triclinic Ru4O3F9 [P1, #1] was studied in r2SCAN, where its nearest neighbours (Ru–O) equals 1.78 Å and its nearest neighbours (Ru–F) equals 1.99 Å.
orthorhombic K3WS4 [Pnma, #62] was studied in r2SCAN+rVV10, where its nearest neighbours (W–S) equals 2.23 Å and its nearest neighbours (K–S) equals 3.09 Å.